Computed values

Calculations on 2H-MoSe<sub>2</sub> (space group P63/mmc) doped with 2.0×10²¹ cm⁻³ vanadium occupying 12.5% of the molybdenum sites (layered bulk, neutral dopants in a periodic supercell, undoped r2SCAN+rVV10 lattice parameters, without SOC) with LAK on r2SCAN+rVV10 geometries (remark: not checked against measurements) yield a shift upon doping of the lowest component of the split minority-spin CBM of 0.102 eV, a spectral weight of the lowest level of the split conduction band edge (minority spin) of 84 %, a change in energy with doping of the next-to-lowest level split from the bottom of the conduction band, for minority spin of 0.214 eV and a minority-spin spectral weight carried by the second-lowest level arising from the splitting of the conduction band minimum (CBM) of 12 %. Calculations on the gas-phase reaction V(CF3)4 → V(CF3)3 + CF3 with PBE0-D3(BJ) yield an interatomic distance from vanadium to the carbon atom of the leaving ligand in the reactant of 2.020 Å, a total Mayer-Wiberg bond order to the leaving ligand of 0.66, a relaxed force constant of the bond that breaks of 239 N/m, a Bader charge of the leaving ligand in the reactant of -0.44 e and a bond snapping energy (electronic, unrelaxed fragments) of 248 kJ mol⁻¹. With r2SCAN+rVV10, we obtain for Ce-doped m-ZrO<sub>2</sub> (P21/c), 6.25 cat% Ce (0% biaxial strain relative to the polar phase's (001) plane, lowest-energy orientation for this phase, one Zr<sub>30</sub>Ce<sub>2</sub>O<sub>64</sub> SQS cell) an average effective coordination number of Ce of 6.7, a mean bond distance of Ce to its bonded neighbours of 2.251 Å, an average effective coordination number of Zr of 6.7, a mean bond distance of Zr to its bonded neighbours of 2.144 Å, an average effective coordination number of O of 3.4 and a mean bond distance of O to its bonded neighbours of 2.149 Å. With ωB97M-V//ωB97X-D3(BJ), we obtain for gaseous ClNO (name: nitrosyl chloride) a ΔE for relaxation of the cation from the neutral geometry to a weakly bound fragment complex of -0.70 eV and an anion total energy change from the neutral's equilibrium geometry to its own (a weakly bound complex of fragments) of -1.02 eV. Calculations on the gas-phase reaction Ti(CH3)2Cp2 → Ti(CH3)2Cp + Cp with ωB97M-V//PBE0-D3(BJ) (remark: not checked against measurements; unsure, as CCSD(T) disagrees) yield a ΔH<sub>r</sub>(T = 298 K) of 307.6 kJ mol⁻¹. With r²SCAN, we obtain for an In atom (neighbours O at 2.05, 2.09, 2.16, 2.22 and 2.23 Å; nearest metal In at 3.29 Å; 1.92 Å from the defect) at an O vacancy (charge +2; the missing O was bonded to 3 In; nearest metals In at 1.9 Å, In at 2.3 Å, In at 2.4 Å, In at 3.1 Å and Ga at 3.2 Å) in amorphous ternary oxide containing indium and gallium in a mole ratio of 1 to 1 (remark: such values missed their lab check, which had only other elements; a learned potential made the glass) a QCC C_Q for In-115 of 99 MHz and an electric field gradient asymmetry parameter of 0.77. Calculations on one Ar atom in organosilicate glass (SiCOH) with CH2 as a quarter of its bridges (modelled as Si32C16O48H32) (at one cell's bottleneck, centred 1.65 Å from the nearest atom of the undisturbed glass, closest contact Ar to H 2.33 Å) with r2SCAN+rVV10 (remark: the glass is a bond-switching model) yield a jump distance of 5.6 Å, a max. net displacement of a matrix atom in the diffusion jump of 0.3 Å, a saddle-point energy of that single hop relative to its higher-energy endpoint (lower-precision settings) of 0.27 eV and a saddle-point energy of that single hop relative to its lower-energy endpoint (lower-precision settings) of 0.55 eV. Calculations on TiBr<sub>2</sub> (#164) with RPBE//rev-vdW-DF2 (remark: has imaginary modes; open d shells are described poorly without a U; only collinear orders in a small cell were searched) yield a total magnetic moment per formula unit of 1.35 Bohr magnetons and a max. atomic moment of 1.16 Bohr magnetons. Calculations on SrNi2Ge (P63/mmc) (r2SCAN structure) with r2SCAN + Boltzmann transport with a constant mean free path (remark: this method missed its lab check; so anisotropic that a polycrystal's value can lie far from the mean) yield an initial slope dρ_H/dB of the ordinary Hall resistivity for B ∥ a at 295 K (negative if electron-like) of -1.05 ×10⁻¹⁰ m³/C, a weak-field ordinary Hall constant at 295 K for a c-axis field (positive if hole-like) of 0.609 ×10⁻¹⁰ m³/C and an orientation-averaged normal Hall coefficient at 295 K (low field, negative for n-type conduction) of -0.494 ×10⁻¹⁰ m³/C. Calculations on an isolated He⁰–O⁰ atom pair (lowest electronic state found, relative to the separated-atom limit) with scalar-relativistic MP2 (remark: not checked against measurements) yield an interaction energy ΔE<sub>int</sub> at 0.05 Å of 3431.3 eV, an interaction energy ΔE<sub>int</sub> at 0.07 Å of 2214.5 eV, an interaction energy ΔE<sub>int</sub> at 0.1 Å of 1350.8 eV, an interaction energy ΔE<sub>int</sub> at 0.125 Å of 970.1 eV, an interaction energy ΔE<sub>int</sub> at 0.15 Å of 726.2 eV and an interaction energy ΔE<sub>int</sub> at 0.2 Å of 435.9 eV. With r²SCAN, we obtain for a Cu substitutional on Ga in zinc blende GaP (most stable configuration of each charge state) (remark: not checked against measurements) a P<sub>min</sub> (q = 0), lowest principal value of the elastic dipole tensor P<sub>ij</sub> (P > 0 for expansion) of -5.5 eV, a middle principal value of the elastic dipole tensor P<sub>ij</sub> at q = 0 (positive = expands the crystal) of -4.7 eV and an elastic dipole tensor, max. principal value (q = 0, > 0 for expansion) of 1.1 eV. With transition-state theory on RPBE with r2SCAN+rVV10's prefactor, we obtain for a single Cu adatom on Cu(100) with 25% of the surface-layer atoms replaced by Sb (remark: not checked against measurements; the adatom is metastable, as it's lower once it enters or rearranges the surface; the added element's arrangement is assumed) a hop frequency per pathway in the easiest direction at 25 °C of 6.8e+06 s⁻¹, a hop frequency per pathway in the easiest direction at 100 °C of 9.7e+07 s⁻¹, a hop frequency per pathway in the easiest direction at 250 °C of 2e+09 s⁻¹ and a hop frequency per pathway in the easiest direction at 400 °C of 1.1e+10 s⁻¹. Calculations on the gas-phase reaction WCl → W + Cl with a collision-limit estimate on ωB97M-V//PBE0-D3(BJ) (remark: not checked against measurements; a ground state's spin is unsure) yield an upper-bound log10 k(p→∞) at 200 °C, with k in s⁻¹ of -31.1, an upper-bound log10 k(p→∞) at 300 °C, with k in s⁻¹ of -23.1 and an upper-bound log10 k(p→∞) at 400 °C, with k in s⁻¹ of -17.5. Calculations on the W_S–V_S complex with the vacancy across the layer in free-standing monolayer 2H-WS<sub>2</sub> with r2SCAN+rVV10 (remark: not checked against measurements) yield a complex binding energy (positive if bound) for neutral defects of 0.25 eV. With ωB97X-D3(BJ), we obtain for the gas-phase ligand exchange IrF6 + SiH3N(CH3)2 → Ir(N(CH3)2)F5 + SiH3F a length of the newly formed Si–F bond in the second product of 1.61 Å, a Mayer bond index for the Si-F bond formed in the second product of 1.06 and a Hirshfeld charge on Si in the second product of 0.43 e. With rev-vdW-DF2, we obtain for an ordered monolayer of the phosphonic acid C10H6F17O3P (R-PO(OH)2 → RPO3* + H2, R = 1H,1H,2H,2H-perfluorodecyl) on bare Ru(0001) surface (1-molecule cell, 2.27 molecules/nm²) a number of gauche defects in the chains of 0 per cell, an average number of bonds to the surface of 3 per molecule and an average O(molecule)–Ru(surface) bond distance of 2.07 Å. Calculations on wz-AlN with a cation-site La concentration of 8.33% (film orientation (0001), biaxial strain 0%, one Al<sub>44</sub>La<sub>4</sub>N<sub>48</sub> SQS, switching path: uniform, via layered hexagonal) with r²SCAN (remark: the same calculation in r2SCAN+rVV10 missed its lab check; real films switch at far lower fields) yield an intrinsic coercive field from the maximum slope of the switching path, forward of 37.7 MV/cm and a backward intrinsic coercive field (maximum-slope estimate from the switching path) of 37.1 MV/cm. With LAK, we obtain for interstitial N in a stack of amorphous Al2O3 between TaN(001) electrodes with 4.8 more O per nm² (in the electrode's outer plane at interface 1, 8.0×10¹³ per cm²) (remark: one site in one model) a charge state of the N atom by Bader charge partitioning of -1.53 e. With r2SCAN-D4/SMD//B3LYP-D4, we obtain for the breaking of the Al-O bond in a cluster model of Al<sub>2</sub>O<sub>3</sub>, Al(OH)F(H<sub>2</sub>O)-OAl(OH)<sub>2</sub>(H<sub>2</sub>O), on reaction with HF<sub>2</sub>⁻ in the aqueous phase (pathway with the entering group first bound to the metal, at 1 M etchant with 3 more explicit waters) (remark: this method missed its lab check; includes the metal's uptake of water; the metal may hold too few waters; forms with a further bridge, which can be much lower, were left out) a G<sub>rel</sub> of the reactant complex (RC) at 25 °C, with the infinitely separated reactants set to zero of -20.1 kJ mol⁻¹, a Gibbs free energy of the first transition state (Al-F bond formation and H transfer) relative to the separated reactants at 25 °C of -4.4 kJ mol⁻¹, a Gibbs free energy of the first intermediate (bond intact, new non-water ligand on the metal) relative to the separated reactants at 25 °C of -73.9 kJ mol⁻¹, a Gibbs free energy of TS2 (Al–F bond formation) relative to the separated reactants at 25 °C of -38.8 kJ mol⁻¹, a relative free energy of the bond-intact second intermediate bearing a new non-aqua ligand on the metal (25 °C, sum of isolated reactants set to zero) of -97.2 kJ mol⁻¹ and a free energy at 25 °C of the third activated complex (cleavage of the Al-O bond) with the separated reactants taken as zero of -61.3 kJ mol⁻¹. With LAK on r2SCAN geometries, we obtain for an O atom (bonded to 2 In, 1 Ga and 1 Zn; 2.91 Å from the defect) at an O vacancy holding two H (charge +2; as one H on metal and a hydroxyl; the missing O was bonded to 1 Ga and 3 Zn; nearest metals Zn at 1.8 Å, Zn at 1.9 Å, Zn at 2.1 Å, Ga at 2.4 Å and In at 3.4 Å) in amorphous 1:2:1 indium-gallium-zinc oxide (remark: such values missed their lab check; a learned potential made the glass) a C_Q(¹⁷O) of 2.44 MHz. Calculations on an isolated Nb⁰–I⁰ atom pair (most stable electronic state found) with scalar-relativistic r2SCAN yield a HOMO level at 2.4 Å separation of -4.11 eV. With optB88-vdW//r2SCAN+rVV10, we obtain for the reaction Hf(NMe2)4 → Hf(NMe2)3* + NMe2* (Hf(NMe2)4 = tetrakis(dimethylamido)hafnium) at a full inhibitor layer of bis(dimethylamino)dimethylsilane (bound by SiMe2(NMe2)2 + H* → SiC4H12N* + C2H7N; 1.4 per nm²), less one molecule per cell, on native copper oxide modeled as Cu<sub>2</sub>O(100) with 5.6 bridging OH nm⁻² (lateral cell area: 1.43 nm²) (remark: not checked against measurements; from a constrained structure, not a true saddle) a transition-state energy relative to the separated reactants of -0.99 eV and a ΔE‡ (from the adsorbed state) of 0.61 eV. With harmonic transition-state theory on r2SCAN+rVV10//rev-vdW-DF2, we obtain for RhH(PF<sub>3</sub>)<sub>2</sub>_ad → Rh(PF<sub>3</sub>)<sub>2</sub>_ad + H_ad on RhSi(011) (MnP-type, Si-terminated, axes b < a < c) (remark: the same calculation in rev-vdW-DF2 missed its lab check on barriers) a log10 of the forward rate constant in s⁻¹ at 200 °C of 8.6, a log10 of the forward rate constant in s⁻¹ at 300 °C of 9.5, a log10 of the forward rate constant in s⁻¹ at 400 °C of 10.1 and a log₁₀(k_−1/s⁻¹), reverse step, per site with θ = 1 for each reacting adsorbate, T = 300 °C of 8.7. Calculations on the recoil ejection of O from the surface of α-cristobalite SiO2(101) with 4.9 Si-CH3 per nm² (one trajectory with 11.92 eV imparted along the outward normal to O lying 2.45 Å below the uppermost atom and held to the surface by 2 O-Si bonds, 1.63 nm² surface cell at 0 K) with r2SCAN molecular dynamics yield an oxygen height increase Δh at 4.61 fs of 0.54 Å, an oxygen height increase Δh at 9.96 fs of 1.07 Å, an oxygen height increase Δh at 15.84 fs of 1.50 Å, an oxygen height increase Δh at 26.27 fs of 2.03 Å, an oxygen height increase Δh at 39.77 fs of 2.53 Å and an oxygen height increase Δh at 56.27 fs of 3.00 Å.